Computed values

Y$_{0.6}$Ta$_{0.4}$O$_{1.9}$ gate dielectric on GaN / dielectric-dependent PBE0 (remark: a learned potential made the glass) / calculated insulator band gap: 5.841 eV
Rb$_2$S(111)/ZnV$_2$O$_6$(201) heterojunction / r2SCAN+rVV10 with HSE06 band edges / valence band step from ZnV$_2$O$_6$ to Rb$_2$S: 2.66 eV / conduction band step from ZnV$_2$O$_6$ to Rb$_2$S: 2.04 eV
Cl as an interstitial at the interface of TiSi(010) on Si(110), 1.59×10¹⁴ per cm² / DFT (r2SCAN) (remark: another sort of site lies lower; a lone dopant may differ; an idealized interface; this method failed its lab check) / electron Schottky barrier height shift, doped minus undoped: 0.11 eV
RbH(100) grown on tetragonal GeO$_2$(100) / r2SCAN+rVV10 / interfacial work of separation: 0.34 J m-2 / shortest interatomic distance across the interface: 3.09 Å / interfacial dipole energy: -2.09 eV